MnIn2 (P4/mmm, #123) by r²SCAN → bulk modulus B 49 GPa
FeV2InN (P4/mmm, #123) by PBEsol → DOS within ~0.2 eV of E_F 0.897 states/eV per atom, degree of spin polarisation around E_F -23.17 %, G_H 94.97 GPa, E_VRH 247.0 GPa, elastic stiffness c11 371.9 GPa, elastic stiffness c12 141.9 GPa